beta-SnF2 (P212121) was studied in r2SCAN, where its directionally averaged hole effective mass (harmonic mean) equals 1.530 m₀.